Computed values

1. AlGeTaO6 (P42nm): r2SCAN+U magnetic moment 0.00 μB/atom
2. Cu3Be2O5 (P42/mmc): r2SCAN+U density 5.27 g/cm³, energy above competing phases 29 meV/atom
3. TiNi2SiO6 (P6322): r2SCAN+U theoretical band gap 3.14 eV
4. GaTi4B7 (Cmcm): r2SCAN volume 9.5 Å³/atom
5. mu-phase Ni7Ta6: r2SCAN magnetic moment 0.00 μB/atom
6. Ni2Sb2Te5 (P3): r2SCAN theoretical band gap 0.00 eV
7. AgAsTeO6 (P-31c): r2SCAN density 5.83 g/cm³, energy above competing phases -32 meV/atom, cohesive energy 3.76 eV/atom
8. Sc4FeMn3Cu4Lu4O20 (Cm): r2SCAN+U shear modulus 49 GPa, Young's modulus 134 GPa